DFT results

gaseous MgMe(NH2), name: amido(methyl)magnesium / ωB97X-D3(BJ) / zero-point energy: 1.592 eV / smallest harmonic wavenumber: 41 cm-1 / max. harmonic vib. freq.: 3660 cm-1
gaseous CFBr2⁻, singlet, anion of: dibromofluoromethyl radical / ωB97X-D3(BJ) / zero-point energy: 0.162 eV
gaseous NEtMe⁻, singlet, anion of: ethylmethylaminyl radical / ωB97X-D3(BJ) / zero-point energy: 2.820 eV
gaseous Hf(NMe2)3(NEtMe)⁻, doublet, anion of: tris(dimethylamido)(ethylmethylamido)hafnium / ωB97X-D3(BJ) (remark: the ion is at best metastable) / zero-point energy: 9.589 eV
gaseous InMeF(dmp)⁻, doublet, rearranged, anion of: (3-dimethylaminopropyl)fluoro(methyl)indium / ωB97X-D3(BJ) (remark: the ion is at best metastable) / zero-point energy: 5.538 eV
gaseous SiCl2(OSiMe3)⁻, singlet, anion of: dichloro(trimethylsiloxo)silicon / ωB97X-D3(BJ) / zero-point energy: 3.240 eV
gaseous ReO3Br⁺, doublet, cation of: bromotrioxorhenium / ωB97X-D3(BJ) / zero-point energy: 0.268 eV / smallest harmonic wavenumber: 147 cm-1 / max. harmonic vib. freq.: 1121 cm-1
gaseous GeCl(OH)2, name: chlorodihydroxogermanium / ωB97X-D3(BJ) / zero-point energy: 0.773 eV / smallest harmonic wavenumber: 102 cm-1 / max. harmonic vib. freq.: 3882 cm-1
gaseous WF5Cl⁺, doublet, cation of: chloropentafluorotungsten / ωB97X-D3(BJ) / zero-point energy: 0.372 eV / smallest harmonic wavenumber: 114 cm-1 / max. harmonic vib. freq.: 827 cm-1
gaseous Nb(OMe)2, name: dimethoxoniobium / ωB97X-D3(BJ) / zero-point energy: 2.266 eV
gaseous HNMe2, name: dimethylamine / ωB97X-D3(BJ) / zero-point energy: 2.534 eV
gaseous GaMe2(iPr)⁺, doublet, cation of: isopropyldimethylgallium / ωB97X-D3(BJ) / zero-point energy: 4.461 eV
gaseous GeCl, name: chlorogermylidyne radical / ωB97X-D3(BJ) / zero-point energy: 0.026 eV / harmonic frequency ω_e: 417 cm-1
gaseous Co(CO)(NO)(OH2)⁻, doublet, in loosely held pieces, anion of: aqua(carbonyl)(nitrosyl)cobalt / ωB97X-D3(BJ) / zero-point energy: 1.035 eV / smallest harmonic wavenumber: 29 cm-1 / max. harmonic vib. freq.: 3852 cm-1
gaseous XeF3⁺, singlet, cation of: xenon trifluoride / ωB97X-D3(BJ) / zero-point energy: 0.176 eV
gaseous GeHCl, name: chlorogermylene / ωB97X-D3(BJ) / zero-point energy: 0.193 eV